formula	symmetry	theory	result
monoclinic InGaSe2I2	Cm	r2SCAN+D3(BJ)	lattice constant a 15.34 Å; lattice constant b 4.029 Å; lattice constant c 7.319 Å; density 4.924 g/cm³; mean distance to the nearest neighbour 2.544 Å; β of the conventional cell 117.2 °
TiNbRu3Al	Amm2	r²SCAN	lattice constant a 3.097 Å; lattice constant b 4.328 Å; lattice constant c 13.00 Å; density 8.975 g/cm³; mean distance to the nearest neighbour 2.631 Å